Q: What does PBE give for a sheet of ordered InSe0.5S0.5 in R3m, No. 160 (1-layer) (remark: doubtful: it includes the strain energy of another functional's geometry)?
A: The ΔEf is -0.53 eV per atom.

Q: What does PBE+D3(BJ) give for a sheet of ZrTiTe4 in P2/m (2 layers)?
A: The ⟨dNN⟩ is 2.793 Å, the thickness between the outermost atoms is 10.15 Å and the mean interlayer distance is 6.506 Å.